DFT results

Within Boltzmann equation in PET-MAD, on a structure that the potential relaxed and DFT didn't, Mg2CdPo3 in Cmc2_1, #36 (temperature: 300) is found to have an off-diagonal fraction κ_OD/κ_L at 300 K (phonon Boltzmann transport, MLFF) of 1.83 %, a four-phonon scattering fraction for heat-carrying phonons at 300 K (BTE, MLIP) of 22.0 %, a phonon mean-free-path at a normalised accumulated thermal conductivity of 0.5 at 300 K (Peierls–Boltzmann equation, ML interatomic potential) of 106.2 nm, a κ_lat (a axis, 300 K, MLIP-BTE) of 2.95 W m-1 K-1, a κ_ph,b (300 K, MLIP + BTE) of 3.41 W m-1 K-1 and a c-axis lattice thermal conductivity at 300 K from the Boltzmann transport equation with a machine-learned potential of 4.05 W m-1 K-1. Within Boltzmann equation in PET-MAD, on a structure that the potential relaxed and DFT didn't, BaLa2ThO6 (barium lanthanum thorium oxide) in P-3m1, #164 (temperature: 300) is found to have an off-diagonal fraction κ_OD/κ_L at 300 K (phonon Boltzmann transport, MLFF) of 16.07 %, a four-phonon scattering fraction for heat-carrying phonons at 300 K (BTE, MLIP) of 15.0 %, a phonon mean-free-path at a normalised accumulated thermal conductivity of 0.5 at 300 K (Peierls–Boltzmann equation, ML interatomic potential) of 5.6 nm, a κ_lat (a axis, 300 K, MLIP-BTE) of 2.84 W m-1 K-1, a κ_ph,b (300 K, MLIP + BTE) of 2.84 W m-1 K-1 and a c-axis lattice thermal conductivity at 300 K from the Boltzmann transport equation with a machine-learned potential of 2.03 W m-1 K-1. Within Boltzmann equation in PET-OMat, on a structure that the potential relaxed and DFT didn't, Mg3NiO4 (magnesium nickel oxide) in P4/mmm, #123 (temperature: 300, grain: 20) is found to have an off-diagonal fraction κ_OD/κ_L at 300 K (phonon Boltzmann transport, MLFF) of 2.04 %, a four-phonon scattering fraction for heat-carrying phonons at 300 K (BTE, MLIP) of 6.7 %, a phonon mean-free-path at a normalised accumulated thermal conductivity of 0.5 at 300 K (Peierls–Boltzmann equation, ML interatomic potential) of 77.4 nm, a κ_lat (a axis, 300 K, MLIP-BTE) of 26.00 W m-1 K-1, a κ_ph,b (300 K, MLIP + BTE) of 26.00 W m-1 K-1 and a c-axis lattice thermal conductivity at 300 K from the Boltzmann transport equation with a machine-learned potential of 22.96 W m-1 K-1. Within Boltzmann equation in PET-MAD, on a structure that the potential relaxed and DFT didn't, CdGa2GeN4 in Pmn2_1, #31 (temperature: 300) is found to have an off-diagonal fraction κ_OD/κ_L at 300 K (phonon Boltzmann transport, MLFF) of 0.31 %, a four-phonon scattering fraction for heat-carrying phonons at 300 K (BTE, MLIP) of 2.8 %, a phonon mean-free-path at a normalised accumulated thermal conductivity of 0.5 at 300 K (Peierls–Boltzmann equation, ML interatomic potential) of 390.9 nm, a κ_lat (a axis, 300 K, MLIP-BTE) of 41.91 W m-1 K-1, a κ_ph,b (300 K, MLIP + BTE) of 39.84 W m-1 K-1 and a c-axis lattice thermal conductivity at 300 K from the Boltzmann transport equation with a machine-learned potential of 46.89 W m-1 K-1. Within Boltzmann equation in PET-MAD, on a structure that the potential relaxed and DFT didn't, LiNbO2 (lithium niobium oxide) in P6_3/mmc, #194 (temperature: 300) is found to have an off-diagonal fraction κ_OD/κ_L at 300 K (phonon Boltzmann transport, MLFF) of 1.30 %, a four-phonon scattering fraction for heat-carrying phonons at 300 K (BTE, MLIP) of 13.0 %, a phonon mean-free-path at a normalised accumulated thermal conductivity of 0.5 at 300 K (Peierls–Boltzmann equation, ML interatomic potential) of 16.9 nm, a κ_lat (a axis, 300 K, MLIP-BTE) of 17.98 W m-1 K-1, a κ_ph,b (300 K, MLIP + BTE) of 17.98 W m-1 K-1 and a c-axis lattice thermal conductivity at 300 K from the Boltzmann transport equation with a machine-learned potential of 4.83 W m-1 K-1. Within Boltzmann equation in PET-MAD, on a structure that the potential relaxed and DFT didn't, K3CuO3 (potassium copper oxide) in P-1, #2 (temperature: 300) is found to have an off-diagonal fraction κ_OD/κ_L at 300 K (phonon Boltzmann transport, MLFF) of 23.43 %, a four-phonon scattering fraction for heat-carrying phonons at 300 K (BTE, MLIP) of 16.1 %, a phonon mean-free-path at a normalised accumulated thermal conductivity of 0.5 at 300 K (Peierls–Boltzmann equation, ML interatomic potential) of 7.6 nm, a κ_lat (a axis, 300 K, MLIP-BTE) of 1.62 W m-1 K-1, a κ_ph,b (300 K, MLIP + BTE) of 1.25 W m-1 K-1 and a c-axis lattice thermal conductivity at 300 K from the Boltzmann transport equation with a machine-learned potential of 1.46 W m-1 K-1. Within Boltzmann equation in PET-MAD, on a structure that the potential relaxed and DFT didn't, GaAlGeSiAs2 in P3m1, #156 (temperature: 300) is found to have an off-diagonal fraction κ_OD/κ_L at 300 K (phonon Boltzmann transport, MLFF) of 0.36 %, a four-phonon scattering fraction for heat-carrying phonons at 300 K (BTE, MLIP) of 10.2 %, a phonon mean-free-path at a normalised accumulated thermal conductivity of 0.5 at 300 K (Peierls–Boltzmann equation, ML interatomic potential) of 214.0 nm, a κ_lat (a axis, 300 K, MLIP-BTE) of 47.45 W m-1 K-1, a κ_ph,b (300 K, MLIP + BTE) of 47.45 W m-1 K-1 and a c-axis lattice thermal conductivity at 300 K from the Boltzmann transport equation with a machine-learned potential of 39.39 W m-1 K-1. Within Boltzmann equation in PET-MAD, on a structure that the potential relaxed and DFT didn't, SrBeAsH in P4/nmm (temperature: 300, grain: 50) is found to have an off-diagonal fraction κ_OD/κ_L at 300 K (phonon Boltzmann transport, MLFF) of 1.02 %, a four-phonon scattering fraction for heat-carrying phonons at 300 K (BTE, MLIP) of 15.8 %, a phonon mean-free-path at a normalised accumulated thermal conductivity of 0.5 at 300 K (Peierls–Boltzmann equation, ML interatomic potential) of 25.2 nm, a κ_lat (a axis, 300 K, MLIP-BTE) of 14.78 W m-1 K-1, a κ_ph,b (300 K, MLIP + BTE) of 14.78 W m-1 K-1 and a c-axis lattice thermal conductivity at 300 K from the Boltzmann transport equation with a machine-learned potential of 5.78 W m-1 K-1. Within Boltzmann equation in PET-MAD, on a structure that the potential relaxed and DFT didn't, La2O3 (lanthanum oxide) in P-3m1, #164 (temperature: 300) is found to have an off-diagonal fraction κ_OD/κ_L at 300 K (phonon Boltzmann transport, MLFF) of 10.19 %, a four-phonon scattering fraction for heat-carrying phonons at 300 K (BTE, MLIP) of 17.9 %, a phonon mean-free-path at a normalised accumulated thermal conductivity of 0.5 at 300 K (Peierls–Boltzmann equation, ML interatomic potential) of 4.8 nm, a κ_lat (a axis, 300 K, MLIP-BTE) of 3.23 W m-1 K-1, a κ_ph,b (300 K, MLIP + BTE) of 3.23 W m-1 K-1 and a c-axis lattice thermal conductivity at 300 K from the Boltzmann transport equation with a machine-learned potential of 2.61 W m-1 K-1. CdInPS in R3m, #160 (temperature: 300) was studied in Boltzmann equation in PET-MAD, on a structure that the potential relaxed and DFT didn't, where its off-diagonal fraction κ_OD/κ_L at 300 K (phonon Boltzmann transport, MLFF) equals 0.41 %, its four-phonon scattering fraction for heat-carrying phonons at 300 K (BTE, MLIP) equals 24.3 %, its phonon mean-free-path at a normalised accumulated thermal conductivity of 0.5 at 300 K (Peierls–Boltzmann equation, ML interatomic potential) equals 206.2 nm, its κ_lat (a axis, 300 K, MLIP-BTE) equals 17.26 W m-1 K-1, its κ_ph,b (300 K, MLIP + BTE) equals 17.26 W m-1 K-1 and its c-axis lattice thermal conductivity at 300 K from the Boltzmann transport equation with a machine-learned potential equals 16.39 W m-1 K-1. MnGeB2O6 in P-31c, #163 (temperature: 300) was studied in Boltzmann equation in PET-OMat, on a structure that the potential relaxed and DFT didn't, where its off-diagonal fraction κ_OD/κ_L at 300 K (phonon Boltzmann transport, MLFF) equals 4.89 %, its four-phonon scattering fraction for heat-carrying phonons at 300 K (BTE, MLIP) equals 5.5 %, its phonon mean-free-path at a normalised accumulated thermal conductivity of 0.5 at 300 K (Peierls–Boltzmann equation, ML interatomic potential) equals 32.6 nm, its κ_lat (a axis, 300 K, MLIP-BTE) equals 9.30 W m-1 K-1, its κ_ph,b (300 K, MLIP + BTE) equals 9.30 W m-1 K-1 and its c-axis lattice thermal conductivity at 300 K from the Boltzmann transport equation with a machine-learned potential equals 6.06 W m-1 K-1. Lu6Th2V5Re3B32 in Pm, #6 (temperature: 300) was studied in Boltzmann equation in PET-MAD, on a structure that the potential relaxed and DFT didn't, where its off-diagonal fraction κ_OD/κ_L at 300 K (phonon Boltzmann transport, MLFF) equals 2.35 %, its four-phonon scattering fraction for heat-carrying phonons at 300 K (BTE, MLIP) equals 4.1 %, its phonon mean-free-path at a normalised accumulated thermal conductivity of 0.5 at 300 K (Peierls–Boltzmann equation, ML interatomic potential) equals 135.6 nm, its κ_lat (a axis, 300 K, MLIP-BTE) equals 16.27 W m-1 K-1, its κ_ph,b (300 K, MLIP + BTE) equals 13.80 W m-1 K-1 and its c-axis lattice thermal conductivity at 300 K from the Boltzmann transport equation with a machine-learned potential equals 15.44 W m-1 K-1. Sr9Pb3Cu6Sn6Sb2Se32 in R3 (temperature: 300) was studied in Boltzmann equation in PET-MAD, on a structure that the potential relaxed and DFT didn't, where its off-diagonal fraction κ_OD/κ_L at 300 K (phonon Boltzmann transport, MLFF) equals 67.83 %, its four-phonon scattering fraction for heat-carrying phonons at 300 K (BTE, MLIP) equals 12.1 %, its phonon mean-free-path at a normalised accumulated thermal conductivity of 0.5 at 300 K (Peierls–Boltzmann equation, ML interatomic potential) equals 17.1 nm, its κ_lat (a axis, 300 K, MLIP-BTE) equals 0.33 W m-1 K-1, its κ_ph,b (300 K, MLIP + BTE) equals 0.33 W m-1 K-1 and its c-axis lattice thermal conductivity at 300 K from the Boltzmann transport equation with a machine-learned potential equals 0.34 W m-1 K-1. Within Boltzmann equation in PET-OMat, on a structure that the potential relaxed and DFT didn't, GdInO3 in R-3 (temperature: 300) is found to have an off-diagonal fraction κ_OD/κ_L at 300 K (phonon Boltzmann transport, MLFF) of 5.07 %, a four-phonon scattering fraction for heat-carrying phonons at 300 K (BTE, MLIP) of 3.7 %, a phonon mean-free-path at a normalised accumulated thermal conductivity of 0.5 at 300 K (Peierls–Boltzmann equation, ML interatomic potential) of 67.6 nm, a κ_lat (a axis, 300 K, MLIP-BTE) of 7.14 W m-1 K-1, a κ_ph,b (300 K, MLIP + BTE) of 7.14 W m-1 K-1 and a c-axis lattice thermal conductivity at 300 K from the Boltzmann transport equation with a machine-learned potential of 6.47 W m-1 K-1. Within Boltzmann equation in PET-MAD, on a structure that the potential relaxed and DFT didn't, CuPd3O4 (copper palladium oxide) in Pnnm, #58 (temperature: 300) is found to have an off-diagonal fraction κ_OD/κ_L at 300 K (phonon Boltzmann transport, MLFF) of 0.86 %, a four-phonon scattering fraction for heat-carrying phonons at 300 K (BTE, MLIP) of 6.6 %, a phonon mean-free-path at a normalised accumulated thermal conductivity of 0.5 at 300 K (Peierls–Boltzmann equation, ML interatomic potential) of 109.2 nm, a κ_lat (a axis, 300 K, MLIP-BTE) of 32.73 W m-1 K-1, a κ_ph,b (300 K, MLIP + BTE) of 34.72 W m-1 K-1 and a c-axis lattice thermal conductivity at 300 K from the Boltzmann transport equation with a machine-learned potential of 39.19 W m-1 K-1. Within Boltzmann equation in PET-MAD, on a structure that the potential relaxed and DFT didn't, Ag2CdGeTe4 in Pc (temperature: 300) is found to have an off-diagonal fraction κ_OD/κ_L at 300 K (phonon Boltzmann transport, MLFF) of 11.13 %, a four-phonon scattering fraction for heat-carrying phonons at 300 K (BTE, MLIP) of 18.5 %, a phonon mean-free-path at a normalised accumulated thermal conductivity of 0.5 at 300 K (Peierls–Boltzmann equation, ML interatomic potential) of 51.7 nm, a κ_lat (a axis, 300 K, MLIP-BTE) of 0.93 W m-1 K-1, a κ_ph,b (300 K, MLIP + BTE) of 0.86 W m-1 K-1 and a c-axis lattice thermal conductivity at 300 K from the Boltzmann transport equation with a machine-learned potential of 0.87 W m-1 K-1. Within Boltzmann equation in PET-MAD, on a structure that the potential relaxed and DFT didn't, ZnB26C4 in C2/m, #12 (temperature: 300) is found to have an off-diagonal fraction κ_OD/κ_L at 300 K (phonon Boltzmann transport, MLFF) of 2.22 %, a four-phonon scattering fraction for heat-carrying phonons at 300 K (BTE, MLIP) of 2.2 %, a phonon mean-free-path at a normalised accumulated thermal conductivity of 0.5 at 300 K (Peierls–Boltzmann equation, ML interatomic potential) of 74.6 nm, a κ_lat (a axis, 300 K, MLIP-BTE) of 40.35 W m-1 K-1, a κ_ph,b (300 K, MLIP + BTE) of 21.27 W m-1 K-1 and a c-axis lattice thermal conductivity at 300 K from the Boltzmann transport equation with a machine-learned potential of 32.79 W m-1 K-1. Within Boltzmann equation in PET-OMat, on a structure that the potential relaxed and DFT didn't, Li3Ti4Ni4In3Pb in R3m, #160 (temperature: 300) is found to have an off-diagonal fraction κ_OD/κ_L at 300 K (phonon Boltzmann transport, MLFF) of 4.19 %, a four-phonon scattering fraction for heat-carrying phonons at 300 K (BTE, MLIP) of 5.0 %, a phonon mean-free-path at a normalised accumulated thermal conductivity of 0.5 at 300 K (Peierls–Boltzmann equation, ML interatomic potential) of 48.1 nm, a κ_lat (a axis, 300 K, MLIP-BTE) of 4.71 W m-1 K-1, a κ_ph,b (300 K, MLIP + BTE) of 4.71 W m-1 K-1 and a c-axis lattice thermal conductivity at 300 K from the Boltzmann transport equation with a machine-learned potential of 4.35 W m-1 K-1. Within Boltzmann equation in PET-MAD, on a structure that the potential relaxed and DFT didn't, ordered Ge0.25Si0.75C in I-42m, #121 (temperature: 300) is found to have an off-diagonal fraction κ_OD/κ_L at 300 K (phonon Boltzmann transport, MLFF) of 0.07 %, a four-phonon scattering fraction for heat-carrying phonons at 300 K (BTE, MLIP) of 1.2 %, a phonon mean-free-path at a normalised accumulated thermal conductivity of 0.5 at 300 K (Peierls–Boltzmann equation, ML interatomic potential) of 719.9 nm, a κ_lat (a axis, 300 K, MLIP-BTE) of 180.71 W m-1 K-1, a κ_ph,b (300 K, MLIP + BTE) of 180.71 W m-1 K-1 and a c-axis lattice thermal conductivity at 300 K from the Boltzmann transport equation with a machine-learned potential of 177.99 W m-1 K-1. LiLaPt2O4 (lithium lanthanum platinum oxide) in P4_2/mmc, #131 (temperature: 300) was studied in Boltzmann equation in PET-MAD, on a structure that the potential relaxed and DFT didn't, where its off-diagonal fraction κ_OD/κ_L at 300 K (phonon Boltzmann transport, MLFF) equals 3.10 %, its four-phonon scattering fraction for heat-carrying phonons at 300 K (BTE, MLIP) equals 6.9 %, its phonon mean-free-path at a normalised accumulated thermal conductivity of 0.5 at 300 K (Peierls–Boltzmann equation, ML interatomic potential) equals 37.9 nm, its κ_lat (a axis, 300 K, MLIP-BTE) equals 6.45 W m-1 K-1, its κ_ph,b (300 K, MLIP + BTE) equals 6.45 W m-1 K-1 and its c-axis lattice thermal conductivity at 300 K from the Boltzmann transport equation with a machine-learned potential equals 17.40 W m-1 K-1. MgAlIrS4 (magnesium aluminum iridium sulfide) in Imma, #74 (temperature: 300) was studied in Boltzmann equation in PET-MAD, on a structure that the potential relaxed and DFT didn't, where its off-diagonal fraction κ_OD/κ_L at 300 K (phonon Boltzmann transport, MLFF) equals 1.59 %, its four-phonon scattering fraction for heat-carrying phonons at 300 K (BTE, MLIP) equals 3.5 %, its phonon mean-free-path at a normalised accumulated thermal conductivity of 0.5 at 300 K (Peierls–Boltzmann equation, ML interatomic potential) equals 122.2 nm, its κ_lat (a axis, 300 K, MLIP-BTE) equals 18.62 W m-1 K-1, its κ_ph,b (300 K, MLIP + BTE) equals 11.52 W m-1 K-1 and its c-axis lattice thermal conductivity at 300 K from the Boltzmann transport equation with a machine-learned potential equals 14.24 W m-1 K-1. Within Boltzmann equation in PET-MAD, on a structure that the potential relaxed and DFT didn't, ZnPt3O6 (zinc platinum oxide) in Cmmm, #65 (temperature: 300) is found to have an off-diagonal fraction κ_OD/κ_L at 300 K (phonon Boltzmann transport, MLFF) of 1.00 %, a four-phonon scattering fraction for heat-carrying phonons at 300 K (BTE, MLIP) of 9.0 %, a phonon mean-free-path at a normalised accumulated thermal conductivity of 0.5 at 300 K (Peierls–Boltzmann equation, ML interatomic potential) of 100.8 nm, a κ_lat (a axis, 300 K, MLIP-BTE) of 21.91 W m-1 K-1, a κ_ph,b (300 K, MLIP + BTE) of 16.43 W m-1 K-1 and a c-axis lattice thermal conductivity at 300 K from the Boltzmann transport equation with a machine-learned potential of 32.06 W m-1 K-1. Within Boltzmann equation in PET-MAD, on a structure that the potential relaxed and DFT didn't, ZnO in Cmc21 (temperature: 300) is found to have an off-diagonal fraction κ_OD/κ_L at 300 K (phonon Boltzmann transport, MLFF) of 2.03 %, a four-phonon scattering fraction for heat-carrying phonons at 300 K (BTE, MLIP) of 11.1 %, a phonon mean-free-path at a normalised accumulated thermal conductivity of 0.5 at 300 K (Peierls–Boltzmann equation, ML interatomic potential) of 71.3 nm, a κ_lat (a axis, 300 K, MLIP-BTE) of 14.95 W m-1 K-1, a κ_ph,b (300 K, MLIP + BTE) of 16.70 W m-1 K-1 and a c-axis lattice thermal conductivity at 300 K from the Boltzmann transport equation with a machine-learned potential of 13.27 W m-1 K-1. Experimentally, ZnO (P63mc) has a thermal conductivity of 54 W/(m K) (single crystal, along c, 300 K). Experimentally, ZnO (wurtzite, P63mc) has a thermal conductivity of 60 W/(m K) (in the basal plane). CuCdSi3Sb5 in P1 (temperature: 300) was studied in Boltzmann equation in PET-MAD, on a structure that the potential relaxed and DFT didn't, where its off-diagonal fraction κ_OD/κ_L at 300 K (phonon Boltzmann transport, MLFF) equals 0.54 %, its four-phonon scattering fraction for heat-carrying phonons at 300 K (BTE, MLIP) equals 10.7 %, its phonon mean-free-path at a normalised accumulated thermal conductivity of 0.5 at 300 K (Peierls–Boltzmann equation, ML interatomic potential) equals 259.8 nm, its κ_lat (a axis, 300 K, MLIP-BTE) equals 9.62 W m-1 K-1, its κ_ph,b (300 K, MLIP + BTE) equals 9.03 W m-1 K-1 and its c-axis lattice thermal conductivity at 300 K from the Boltzmann transport equation with a machine-learned potential equals 9.04 W m-1 K-1.